First-principles data

SiMeCl3 adsorbed on bare Si(100), with buckled dimers (p(2×2)), non-dissociative adsorption, θ = 0.85 nm⁻² / r²SCAN+rVV10 (remark: at best metastable, as a reacted form is lower in r2SCAN+rVV10) / minimum nonbonded Cl(ads)···Si(surf) distance: 3.02 Å / largest change in Si–Cl bond distance upon adsorption: 0.027 Å / largest change in Si–C bond distance upon adsorption: -0.006 Å / largest change in C–H bond distance upon adsorption: 0.001 Å
tungsten nitride (WN) (space group Pm-3m), Moᵢ migration / DFT-r2SCAN / molybdenum Bader net charge in the minimum-energy state: 1.39 e / Mo magnetic moment in the lowest-energy configuration: 0.0 Bohr magnetons / ΔV_rel (ground state): 7.8 Å³ / closest Mo-N contact in the lowest-energy structure: 2.14 Å